lithium chromium uranium sulfide (Li3CrU3S8) [R-3m] / DFT-r2SCAN / site moments (Cr) 2.96 μB / site moments (U) 2.30 μB